gaseous NbPhF4, name: tetrafluoro(phenyl)niobium; ωB97M-V//ωB97X-D3(BJ); positive-ion energy change on relaxing from the neutral's geometry: -0.36 eV; energy of the relaxed anion relative to the anion at the neutral geometry: -0.53 eV
gaseous MnCp(CO)(SMe2), name: carbonyl(cyclopentadienyl)(dimethyl sulfide)manganese; ωB97M-V//ωB97X-D3(BJ) (remark: a ground state's spin is unsure); positive-ion energy change on relaxing from the neutral's geometry: -0.43 eV
gaseous SiF3(iPr-amd), name: (N,N'-diisopropylacetamidinato)trifluorosilane; ωB97M-V//ωB97X-D3(BJ); positive-ion energy change on relaxing from the neutral's geometry: -0.31 eV
gaseous LaCl2(NEt2), name: dichloro(diethylamido)lanthanum; ωB97M-V//ωB97X-D3(BJ); positive-ion energy change on relaxing from the neutral's geometry: -0.80 eV; energy of the relaxed anion relative to the anion at the neutral geometry: -0.10 eV